DFT results

HSE gives a La_Pt^0 center (4-fold site) in tetragonal La2Pt3InGe4 (lanthanum platinum indium germanide) (#115) (30-site supercell) a density of states within about 0.4 eV of the Fermi energy of 0.314 states/eV per atom.